First-principles data

Calculations on KCoSi3O8 (P-1) with PBE+U yield a calculated band gap on the k-point mesh, which may exceed the true gap (0 if below 0.1 eV) of 1.65 eV. With DFT (PBE), we obtain for YTlO3 (R32) a directionally averaged hole effective mass (harmonic mean) of 1.906 m_0.